First-principles data

Task: estimate the rev-vdW-DF2 result for GaAlSe3 (Cmc21) (+2.4% biaxial strain in the (010) plane).
Answer: electron effective mass m* 0.12 m_e

Q: What does rev-vdW-DF2 give for triclinic C4H5BrClN3 (P-1) (remark: doubtful)?
A: The electron effective mass m* is 4.40 m_e.

Task: estimate the DFT (LDA) result for monoclinic C5H5NO3S (P21/c) (pressure: 6 GPa).
Answer: electron effective mass m* 1.59 m_e

Q: What does DFT (r2SCAN) give for monoclinic BaPdSe2O6 (C2/c) (remark: doubtful)?
A: The electron effective mass m* is 3.09 m_e.

Q: What does TASK give for Zr4N2O5 (I4cm)?
A: The electron effective mass m* is 0.83 m_e.

Q: What does r2SCAN+D3(BJ) give for tetragonal xenon(II) fluoride (I4/mmm) (+0.75% uniaxial strain parallel to [001])?
A: The electron effective mass m* is 1.52 m_e.

Q: What does hybrid DFT (HSE06) give for trigonal Ca2CdO3 (P-3m1) (lattice parameters set to Ca2MgO3 values)?
A: The electron effective mass m* is 0.42 m_e.

Q: What does SCAN give for monoclinic CsSbH (C2/m)?
A: The electron effective mass m* is 0.50 m_e.

Task: estimate the TASK result for monoclinic ZnTlGaSe2Te2 (C2).
Answer: electron effective mass m* 0.22 m_e

Q: What does hybrid DFT (HSE06) give for trigonal Hf2CN4 (P-3m1) (biaxially strained by +3% in the (0001) plane)?
A: The electron effective mass m* is 0.90 m_e.

Q: What does HSE06+D3 give for GaBN2 (P-6m2) (at 1 GPa)?
A: The electron effective mass m* is 0.68 m_e.

Q: What does rVV10 give for rhombohedral dibismuth tritelluride (R-3m) (ε = +2.4% along [0001], all other strain components zero)?
A: The electron effective mass m* is 0.09 m_e.
In experiments on unstrained Bi2Te3 (tetradymite, R-3m), the electron mass is 0.58 m_e (density-of-states).